Lu2ZrB6 [R-3m] | TPSS (remark: doubtful: it includes the strain energy of another functional's geometry) | energy of mixing from LuB2 and ZrB2 in the P6/mmm structure 0.598 meV/atom